DFT results

When SnNi₂Zr₂ in P4₂/mnm is calculated with DFT-PBEsol, the density of states within about 0.4 eV of the Fermi level is 0.564 states/eV per atom.
When Si-site W in tantalum disilicide in P3₁12 (1 in 18) is calculated with HISS+SOC, the density of states within about 0.4 eV of the Fermi level is 0.246 states/eV per atom.